Calculated properties

r2SCAN predicts that the N_O defect in monoclinic HfO2 (space group P2_1/c, no. 14) (charge +4, at a 3-fold site of O, C1 symmetry, local vibrational mode: the highest of 2) has a mode kinetic energy fraction on the defect N of 0.61, a mode kinetic energy fraction on O at 1.36 Å from the defect's N of 0.26 and a mode kinetic energy fraction on O at 1.37 Å from the defect's N of 0.13.

r2SCAN gives the (C_O + C_O) complex in sapphire (Al2O3) (charge -2, C1 symmetry, local vibrational mode: the 2nd highest of 2 found about its light atoms, shared by the defect's C and C) a proportion of the vibrational mode's kinetic energy carried by the defect C with the smaller separation from its closest Al of 0.52, a proportion of the vibrational mode's kinetic energy carried by the defect C with the larger separation from its closest Al of 0.20, a mode KE fraction on one nearby O of 0.10, a mode kinetic energy fraction on Al at 1.89 Å from the defect's C of 0.05 and a tilt of the oscillation direction away from the c-axis for the defect's carbon with the smaller separation from its nearest aluminum of 53 degrees.

r2SCAN predicts that C on Si's site next to a vacancy of Si in α-quartz SiO2 (space group P3221) (charge 0, C1 symmetry, local vibrational mode: the 5th highest of 5, in a phonon gap) (remark: may depend on the cell's size and k-points; may lie within the host's longitudinal optical band) has a mode kinetic energy fraction on the defect O of 0.03, a mode kinetic energy fraction on O at 1.36 Å from the defect's C of 0.03 and a mode kinetic energy fraction on the 3rd-largest contributor of 3 nearby Si atoms of 0.02.

r2SCAN predicts that the (C_i + B_Si) complex in 4H-SiC (4H polytype, charge +1, Cs symmetry, local vibrational mode: the 3rd highest of 5) has a mode kinetic energy fraction on the defect B of 0.50, a greater of the fractional contributions to the mode kinetic energy from the 2 C neighbours 1.57 Å away from the B of the defect of 0.23, a lesser of the fractional contributions to the mode kinetic energy from the 2 C neighbours 1.57 Å away from the B of the defect of 0.22 and an angle between the c axis and the displacement of the defect B atom of 90 degrees.

r2SCAN predicts that Li on Ga's site next to interstitial Li in wurtzite GaN (space group P63mc) (charge -1, Cs symmetry, local vibrational mode: the 8th highest of 9 found about its light atoms, in a phonon gap) (remark: further local modes may be missing) has a proportion of the vibrational mode's kinetic energy carried by the defect Li with the smaller separation from its closest N of 0.57, a proportion of the vibrational mode's kinetic energy carried by the defect Li with the larger separation from its closest N of 0.09, a fraction of the mode's kinetic energy on a Ga atom 2.33 Å from the defect's Li atom of 0.04 and a tilt of the oscillation direction away from the c-axis for the defect's lithium with the smaller separation from its nearest nitrogen of 87 degrees.

r2SCAN predicts that C on Si's site next to C on Si's site in beta-Si3N4 (space group P63/m) (charge +1, Cs symmetry, local vibrational mode: the 4th highest of 5, mainly a stretch of N-C, in a phonon gap) (remark: may lie within the host's longitudinal optical band) has a mode kinetic energy fraction on N at 1.54 Å from the defect's C of 0.33, a proportion of the vibrational mode's kinetic energy carried by the defect C with the larger separation from its closest N of 0.30, a mode kinetic energy fraction on N at 1.52 Å from the defect's C of 0.05, a mode kinetic energy fraction on N at 1.46 Å from the defect's C of 0.05 and a polar angle of the atomic motion, measured from c, for the defect C with the larger minimum C–N separation of 51 degrees.

r2SCAN predicts that the (H_i + Ga_Si) complex in diamond cubic Si (space group Fd-3m, no. 227) (charge 0, Cs symmetry, local vibrational mode: the 2nd highest of 2) (remark: less sure, as it changed much in a smaller cell) has a mode kinetic energy fraction on the defect H of 0.25, a fraction of the mode's kinetic energy on a Si atom 1.50 Å from the defect's H atom of 0.22, a mode KE fraction on one nearby Si of 0.15 and a tilt of the defect H atom's oscillation direction away from ⟨111⟩ of 26 degrees.

r2SCAN gives the Si_Zr defect in monoclinic ZrO2 (space group P2_1/c, no. 14) (charge 0, C1 symmetry, local vibrational mode: the highest of 3, mainly a stretch of O-Si) (remark: the structure may be metastable in r2SCAN) a mode kinetic energy fraction on O at 1.64 Å from the defect's Si of 0.59, a mode kinetic energy fraction on the defect Si of 0.31 and a mode kinetic energy fraction on O at 1.66 Å from the defect's Si of 0.02.